Calculated properties

r2SCAN meta-GGA run on CoPd2Ag (P4/mmm) finished: product of resistivity and electron mean free path along the least favourable axis = 22.0 ×10⁻¹⁶ Ω m²